DFT results

## InGaZnO4 (amorphous, low density, 4.75 g/cm³), 13 O atoms (those within 4 Å of the defect) at an O vacancy (charge +2; the missing O was bonded to 3 In and 1 Ga; nearest metals In at 2.0 Å, In at 2.2 Å, Ga at 2.4 Å, In at 2.8 Å and Zn at 3.6 Å)
r2SCAN meta-GGA results
remark: not checked against measurements; a learned potential made the glass; includes a lasting rearrangement of the glass; without the cell's charged background, about 0.2 eV higher per unit of positive charge
average initial-state O 1s core-level binding energy shift relative to the same atoms in the defect-free structure: 0.24 eV

## In-Ga-Zn oxide (amorphous, 4:2:3 metal atomic ratio), O atom (bonded to 2 In and 2 Zn; 3.57 Å from the defect) at an O vacancy with one H 3.4 Å away (charge -1; as H on metal; the missing O was bonded to 1 In, 1 Ga and 2 Zn; the metals nearest to the vacant site are In at 1.4 Å, In at 2.1 Å, In at 2.1 Å, Zn at 3.0 Å and Ga at 3.4 Å)
r2SCAN meta-GGA results
remark: not checked against measurements; a learned potential made the glass; metals trap two of the electrons, and in HSE06 such forms are almost never as stable as charge +1; without the cell's charged background, about 0.2 eV higher per unit of positive charge; with the core hole its sign may differ
O 1s binding energy shift in the initial-state approximation, relative to the O mean in the pristine film: 0.03 eV
change in the atom's initial-state O 1s binding energy on introducing the defect: -0.23 eV

## fragmentation of adsorbed SiHCl3 into adsorbed SiCl3 and one hydrogen adatom on the Si-terminated (112) face of tetragonal MoSi2 with silicon predeposited at an areal density of 16.9 atoms/nm², surface cell area 1.24 nm²
harmonic transition-state theory on rev-vdW-DF2 results
remark: this method missed its lab check on clean surfaces' barriers; the layer has a lower arrangement that the search missed; the surface itself rearranges; counts from the reactant's rearranged layer; may be too fast, as any rise to the separated fragments isn't counted
log10 of the probability of reaction per surface impingement from the gas at 300 °C: -2.5

## regular O atom near the interface of Al2O3 on cation-terminated In0.5Ga0.5As(001), 1.5 Å into the amorphous Al2O3 from interface 2, the lower cation-terminated (001) face of In0.5Ga0.5As against Al2O3, total charge +1, reaction: H in a bond of the channel → H on the interface's O
HSE06 hybrid DFT results
remark: one path at one site in one model; the bonds that change differ from those named; the products have a lower arrangement; not checked against measurements
backward barrier: 1.74 eV
energy difference between final and initial states, E_f − Ei: -0.78 eV

## 4H-SiC in P63mc, Ge on Si's site next to interstitial H, on the quasi-cubic site of Si, net spin 0 μB at charge +1 and 1 μB at charge 0, in a metastable form at charge +1
HSE06 hybrid DFT results
remark: one charge is never the lowest (negative U); one vibration describes it poorly; such values missed their lab check
Huang–Rhys S of the final charge state +1 after a vertical transition at the geometry of charge state 0: 18
effective phonon energy ħΩ in charge state +1, along the +1/0 configuration coordinate: 149 meV
effective phonon energy ħΩ in charge state 0, along the +1/0 configuration coordinate: 73 meV

## rhombohedral Bi2Se3, boron interstitial (B_i)
DD-RSH-CAM results
remark: a lower state may be missing; spin-orbit coupling matters here, and is left out; this method missed its lab check
charge-state transition level (3+/1+) referenced to the VBM: 0.72 eV
charge-state transition level (3+/1+) under the CBM: 0.03 eV

## clean Mo(100) + 15.2 F/nm², recoil ejection of F from the surface, PKA: outermost F with 2 F–Mo bonds to the surface, E_PKA = 4.841 eV, direction: outward normal, cell: 0.79 nm², temperature: 0 K, one trajectory
r2SCAN molecular dynamics results
F kinetic energy perpendicular to the surface at 7.97 fs: 3.79 eV
F kinetic energy perpendicular to the surface at 17.63 fs: 2.24 eV
F kinetic energy perpendicular to the surface at 28.24 fs: 1.24 eV
F kinetic energy perpendicular to the surface at 45.9 fs: 0.56 eV
F kinetic energy perpendicular to the surface at 72.05 fs: 0.33 eV

## beta-Ga2O3, molybdenum atom occupying a gallium lattice site (Mo_Ga), tetrahedrally coordinated Ga site, q = +1, 2 unpaired spins, no phonon–free-carrier scattering, defect density 1×10^20 cm^-3, orientationally averaged
HSE06 (partly with r2SCAN force constants) + T-matrix and Boltzmann transport results
remark: the same calculation in r2SCAN missed its lab check on dopants that give free carriers; the defect's scattering is probably a little low; leaves out scattering by the defect's spin or reorientation; probably a little high, from the phonon mesh
reduction in lattice thermal conductivity at 300 K: 28 %
additional thermal resistivity at 300 K: 24 m K/kW

## a-ZrO2/a-Al2O3 interface with a nearby oxygen vacancy, 2.0 Å into the a-ZrO2 layer from interface 1, bonded to 3 Zr, EF at EV(a-ZrO2), reference: O2 molecules
HISS results
remark: one site in one model; a nearby site is lower; a lower state of another sort isn't counted; not checked against measurements
E^f (q = +1): 1.94 eV

## Cl-doped ZnSe (F-43m, 3.4×10²⁰ cm⁻³, 1.56% of Se sites substituted), neutral dopants arranged periodically, fixed undoped r2SCAN cell, without spin-orbit interaction
TASK on r2SCAN geometries results
remark: not checked against measurements
Fermi level relative to the conduction band minimum: 0.746 eV

## monoclinic HfO2, pair made of an indium atom occupying a hafnium lattice site and a nitrogen atom occupying an oxygen lattice site (In_Hf–N_O), lowest formation energy configuration for each q
HSE06 hybrid DFT results
remark: the supercell may bias an open shell's anisotropy; not checked against measurements
ΔEf (q = +3, EF = E_VBM) at a hydrostatic volume change ΔV/V0 = -1.5%: 180 meV
ΔEf (q = +3, EF = E_VBM) at a hydrostatic volume change ΔV/V0 = +1.5%: -196 meV
E_form(ε_biax = -2%) − E_form(ε_biax = 0), (001) plane, q = +3, EF = EV: -66 meV
E_form(ε_biax = +2%) − E_form(ε_biax = 0), (001) plane, q = +3, EF = EV: -191 meV
change in defect formation energy at -1% strain under uniaxial stress along [100], charge state +3, Fermi level at the VBM: 35 meV
change in defect formation energy at +1% strain under uniaxial stress along [100], charge state +3, Fermi level at the VBM: -40 meV

## amorphous Ga-Zn oxide (Ga:Zn = 5:1), O atom (bonded to 2 Ga and 1 Zn; 2.91 Å from the defect) at an O vacancy with one H 2.2 Å away (charge -1; as H on metal; the missing O was bonded to 2 Ga and 1 Zn; the metals nearest to the vacant site are Ga at 1.4 Å, Ga at 1.6 Å, Zn at 2.4 Å, Ga at 2.7 Å and Zn at 3.1 Å)
r2SCAN meta-GGA results
remark: not checked against measurements; a learned potential made the glass; metals trap two of the electrons; without the cell's charged background, about 0.2 eV higher per unit of positive charge; with the core hole its sign may differ
O 1s binding energy shift in the initial-state approximation, relative to the O mean in the pristine film: 0.13 eV
change in the atom's initial-state O 1s binding energy on introducing the defect: -0.14 eV

## amorphous indium gallium oxide with an atomic In:Ga ratio of 3:1, In atom (bonded to 6 O; 2.80 Å from the defect) at interstitial H (charge -1; as a hydroxyl; nearest metals Ga at 2.3 Å, Ga at 2.4 Å, In at 2.8 Å, In at 3.0 Å and In at 3.1 Å)
r2SCAN meta-GGA results
remark: not checked against measurements; a learned potential made the glass; it may ionize in a larger cell; metals trap two of the electrons, and in HSE06 such forms are almost never as stable as charge +1; without the cell's charged background, about 0.2 eV higher per unit of positive charge; with the core hole its sign may differ
In 1s binding energy shift in the initial-state approximation, relative to the In mean in the pristine film: -0.31 eV
change in the atom's initial-state In 1s binding energy on introducing the defect: 0.05 eV

## Sb-doped CdTe (F-43m, 4.5×10²⁰ cm⁻³, 3.12% of Te sites substituted), neutral dopants in a periodic supercell, lattice constants fixed at the undoped r2SCAN+rVV10 values, without SOC
LAK on r2SCAN geometries results
remark: not checked against measurements
spectral weight retained by the unfolded band at EF: 64 %
Sb contribution to the band at the Fermi level: 19 %
host band weight on the substitution site before doping (at the Fermi surface): 2.6 %

## Si(111) slab with H atoms on the remaining surface sites, band of the Si-H stretch of SiH bonded to three Si (one mode per cell) beside the reacting site before the step SiH2Cl2(g) → SiH2Cl* + Cl* (at two neighbouring top atoms (bare Si and bare Si)), cell area 1.2 nm²
r2SCAN+rVV10 results
remark: not checked against measurements
integrated IR absorption intensity per cell, polarised along the surface normal: 14 km/mol

## amorphous In-Ga-Zn oxide (In:Ga:Zn = 1:4:1), Zn atom (bonded to 5 O; to 4 O without the defect; 3.18 Å from the defect) at an O vacancy (charge +2; the missing O was bonded to 2 Ga and 1 Zn; nearest metals Ga at 2.1 Å, Ga at 2.4 Å, Ga at 2.8 Å, Ga at 3.0 Å and Zn at 3.2 Å)
r2SCAN meta-GGA results
remark: not checked against measurements; a learned potential made the glass; without the cell's charged background, about 0.2 eV higher per unit of positive charge; with the core hole its sign may differ
Zn 1s binding energy shift in the initial-state approximation, relative to the Zn mean in the pristine film: 1.11 eV
change in the atom's initial-state Zn 1s binding energy on introducing the defect: 0.40 eV

## the aqueous equilibrium [Pt(NH2OH)(H2O)3]²⁺ + NH2OH ⇌ [Pt(NH2OH)2(H2O)2]²⁺ + H2O, ligand, in any protonation state: hydroxylamine
r2SCAN-D4/SMD//B3LYP-D4 with no outer waters results
remark: the same calculation in ωB97M-V/SMD missed its lab check; the method's mean absolute error on like measurements is 10.1 log units
log10 of the complex formation constant at 25 °C: 13.4

## gaseous Cr(CO)4(NH3), name: amminetetracarbonylchromium
PBE0-D3(BJ)//ωB97X-D3(BJ) results
remark: not checked against measurements; the double hybrid and the other functionals disagree; a ground state's spin is unsure
adiabatic ionisation energy: 6.83 eV

## In-Ga-Zn oxide (amorphous, 3:1:1 metal atomic ratio), Zn atom (bonded to 4 O; 2.28 Å from the defect) at interstitial H (charge -1; as a hydroxyl; nearest metals Zn at 2.3 Å, In at 2.5 Å, Zn at 2.5 Å, In at 2.7 Å and In at 3.0 Å)
r2SCAN meta-GGA results
remark: not checked against measurements; a learned potential made the glass; metals trap two of the electrons, and in HSE06 such forms are almost never as stable as charge +1; without the cell's charged background, about 0.2 eV higher per unit of positive charge; with the core hole its sign may differ
Zn 1s binding energy shift in the initial-state approximation, relative to the Zn mean in the pristine film: 0.08 eV
change in the atom's initial-state Zn 1s binding energy on introducing the defect: 0.10 eV

## bare (10-10) surface of AlN, etch step (*F)(*NH)AlF2 → the surface without it + AlF3(g) (AlF3 leaving; once the site has reacted with 3 HF), 0.93 nm² surface cell
RPBE//r2SCAN+rVV10 results
remark: not checked against measurements; a higher saddle may lie on the way; it's only for a move to another site; the saddle may be that of another motion
barrier height referenced to an intermediate: 0.15 eV
activation energy of the reverse reaction starting from the adsorbed products: 0.24 eV
maximum energy increase from any state to any later state along the reaction path, counting desorption: 2.98 eV

## BN in F-43m, Zr on B's site, neutral, 1 unpaired electron
GGA-PBEsol results
remark: from a small supercell, whose images affect the defect strongly
zirconium–nitrogen distance for the 2 closest nitrogen neighbors: 1.89 angstrom
Zr–N distance (3rd to 4th nearest N atoms): 1.97 angstrom

## H-covered GaP(001)-2×2, neutral O atom on P's site, one H on each dimer, 1.18 nm² cell
rev-vdW-DF2//r2SCAN+rVV10 results
remark: r2SCAN+rVV10 missed its lab check; includes a rearrangement of the surface
segregation energy, atomic layer 9 → atomic layer 3 (negative values favor segregation): -0.59 eV
seventh-layer segregation energy relative to the ninth atomic layer (negative if favorable): -0.14 eV

## 6-atom Au cluster on the bare InP(110) surface, minimum-energy configuration found, non-reacted with the surface
GGA-PBEsol results
remark: the same calculation in r2SCAN+rVV10 missed its lab check; may include a change of the surface itself; rests on an intact structure that is metastable against reacting with the surface; the program warned about an electronic state; the flat form isn't level
detachment energy of one atom to an isolated adatom: 1.13 eV

## hydroxylated α-Al2O3(0001), with 15.3 bridging OH per nm², band of the O-H stretch of hydrogen-bonded OH bonded to two Al (the lower in wavenumber of 2 such; one mode per cell) at the reacting site before the step O-SiMe3* + AlMe3 → O-AlMe2* + SiMe4 (earlier: SiMe3(NMe2) binds at O-H and loses NMe2 as HNMe2), 1.4 nm² cell
GGA-PBEsol results
remark: not checked against measurements; rough, from few k-points
total in-plane IR intensity per cell (both components added): 610 km/mol

## a free-standing (101) film of 6 cation layers cut from tetragonal (P42/nmc) Hf0.5Zr0.5O2, indexed on a 3.6 × 3.6 × 5.2 Å cell, Hf and Zr in alternate planes, bare, doped with 1 Ba for Hf and 1 O vacancy per 45 Å² cell, dopants in the second cation layer
PBEsol on r2SCAN+rVV10 geometries results
remark: not checked against measurements; the doped film is only metastable
solution energy per Ba, taking up rock-salt BaO and giving off monoclinic HfO2: -0.142 eV per Ba
change in E_vac(dopant side) − E_vac(far side) due to doping: -0.61 eV

## Mo3Al in Pm-3n, Sn on Al's site
optB86b-vdW on r2SCAN geometries results
remark: not checked against measurements
dissolution energy of Sn with elemental bulk Sn and Al as reference states: 1.17 eV

## the reaction RhCl3* → RhCl2* + Cl* on Al/Rh-terminated RhAl(110) precovered with 11.9 H per nm², 1.01 nm² cell
rev-vdW-DF2 results
r(Rh···Cl) of the scissile bond in the transition structure: 2.83 angstrom
TS imaginary mode frequency with a frozen slab (absolute value): 80 cm^-1
Bader charge on the adsorbate in the transition state (net): -2.12 e
zero-point vibrational energy correction to the forward reaction barrier: -0.02 eV

## IrSi in Pnma, no. 62, MnP-type, b < a < c, uniaxial tension along [001], all other stress components relaxed
r2SCAN meta-GGA results
volume strain εV in tension at ε = 15%: 2.9 %
volume strain εV in tension at ε = 17.5%: 3.7 %
volume strain εV in tension at ε = 18.8%: 4.0 %
volume strain εV in tension at ε = 20%: 4.2 %

## O interstitial in 1:2:1 (In:Ga:Zn) amorphous In-Ga-Zn oxide, at a site where it rests at charge 0 as a peroxide ion, with O bonded to In at 2.11 Å, Zn at 2.11 Å, and O bonded to Ga at 1.85 Å, In at 2.32 Å, Fermi level at the conduction band minimum, against ½O2
DD-PBE0 results
remark: a learned potential made the glass; not checked against measurements, and a related check on crystals missed; a single hole may be bound too weakly; one site in one model
defect formation energy E^f[X^q] for q = -1: -0.45 eV

## decomposition of Si2Cl6* into SiCl2SiCl3* and Cl* over Si/Ti-terminated TiSi2(131) in the C54 phase (lattice constants ordered a < b < c)
harmonic transition-state theory on RPBE//rev-vdW-DF2 results
remark: the saddle is mainly another motion than the bond's breaking
log₁₀(k_−1/s⁻¹), reverse step, per site with θ = 1 for each reacting adsorbate, T = 300 °C: -10.8
log10 of the probability of reaction per surface impingement from the gas at 300 °C: -9.4

## WC in P-6m2, no. 187, vanadium interstitial
r2SCAN meta-GGA results
remark: not checked against measurements
V defect formation energy (reference: elemental bulk V): 8.46 eV

## bare GaAs(110) surface, surface As atom (bonded to 3 Ga, and to W of the adsorbate; 0.3 Å below the adsorbate-free surface's top heavy atom) beside the adsorbed product of the step WF6 → WF5* + F*, θ = 0.74 nm⁻²
r2SCAN on r2SCAN+rVV10 geometries results
remark: the product may have lower forms; less sure, as electrons probably drifted into a level that the hole pulls down
Bader atomic charge q(As) in the core-hole final state, hole charge counted: -0.77 e